DFT results

tetragonal Cl1 Gd1 O1 (P4/nmm), +3% uniaxial strain along [001], other dimensions held
functional: DFT (PBEsol)
calculated bandgap: 3.04 eV

tetragonal Al2 Cd1 O4 (P-42m)
functional: DFT (PBEsol)
conduction-band effective mass: 0.33 m_0

3R delafossite YCuO2, +3% biaxial strain in the (0001) plane
functional: OFR2
conduction-band effective mass: 0.69 m_0

triclinic C9H9ClN2O2 (P-1), +1.6% biaxial strain in the (001) plane
functional: rVV10
reciprocal of the direction-averaged inverse hole effective mass: 2.787 m_0
strain energy: 0.269 meV per atom
average of the two in-plane principal stresses (tension taken as positive): 0.288 GPa

triclinic C4H8N10O8 (P-1), +1.6% biaxial strain in the (010) plane
functional: mTASK
calculated bandgap: 3.30 eV

trigonal Au4 In3 Y2 (P-3m1)
functional: DFT (PBEsol)
DOS near EF (about ±0.2 eV): 0.372 states/eV per atom

monoclinic C4H10F4SiS2 (P21/c)
functional: HSE06+D3
calculated minimum direct energy gap: 6.703 eV

monoclinic Mg1 O8 P2 Sn1 (C2/m), +1% biaxial strain in the (010) plane
functional: HSE06+BSE
binding energy of the lowest zero-momentum exciton: 0.723 eV
index of refraction at 589 nm (excitons included): 1.785

Mg5BeNiO8 (Immm)
functional: r2SCAN meta-GGA
mean atomic volume: 9.1 Å^3/atom

SnZr2S3Se3 (R3)
functional: HSE06+D3(BJ)
calculated bandgap: 0.93 eV

orthorhombic P1 Se1 Si1 Te1 Y4 (Imma), C2/m order with 100% unlike pairs
functional: HSE06 hybrid DFT
DOS near EF (about ±0.4 eV): 0.215 states/eV per atom

VRuCoNi (Pmmm)
functional: DFT-LDA
magnetic moment: 0.09 μ_B/atom

tetragonal Cu5 Ni1 Pt4 (P4/mmm), +2% biaxial strain in the (001) plane, other dimensions held
functional: r2SCAN meta-GGA
reflectance R at λ = 589 nm: 62.71 %
refractive index at 589 nm: 2.183
optical extinction coefficient at a wavelength of 589 nm: 3.645
refractive index at 193 nm: 1.348
optical extinction coefficient at a wavelength of 193 nm: 1.597

trigonal Al6 As7 In2 P1 (P3m1)
functional: r2SCAN meta-GGA
mean atomic volume: 23.9 Å^3/atom

orthorhombic Ca1 O3 Zn2 (Immm)
functional: HSE06 hybrid DFT
conduction-band effective mass: 0.31 m_0

triclinic C6H11NO5 (P1)
functional: HSE06+D3(BJ)
calculated bandgap: 6.62 eV

ZrW3SSe7 (Cm)
functional: rev-vdW-DF2
DOS near EF (about ±0.4 eV): 0.397 states/eV per atom

tetragonal Ag1 Mo1 Ni1 Rh1 (P4mm)
functional: r2SCAN meta-GGA
remark: doubtful: it includes the strain energy of another functional's geometry
formation enthalpy: 0.26 eV per atom

tetragonal As4 Bi1 La5 (I4/mmm), -3% uniaxial strain along [110]
functional: v2-sregTM
DOS near EF (about ±0.2 eV): 0.081 states/eV per atom

Ba2PdS (R-3m)
functional: HSE06 hybrid DFT
mean atomic volume: 34.0 Å^3/atom

niccolite (NiAs)
functional: DFT-LDA
wavenumber of the lowest-lying optical phonon at the Brillouin zone centre (negative if imaginary): 119.9 cm^-1

rhombohedral Cd4 La3 Pd8 Y1 (R-3m)
functional: DFT (PBEsol)
DOS near EF (about ±0.4 eV): 0.485 states/eV per atom

tetragonal Cd1 Co1 Ru1 V1 (P4mm)
functional: PET-OMat-S (machine-learned potential)
wavenumber of the lowest-lying optical phonon at the Brillouin zone centre (negative if imaginary): 110.5 cm^-1

Ru3OsTe4Se4 (C2/m), -0.75% uniaxial strain along [100]
functional: DFT (PBEsol)
remark: doubtful: the gap is so narrow that the bands may be crossed or inverted
calculated bandgap: 0.02 eV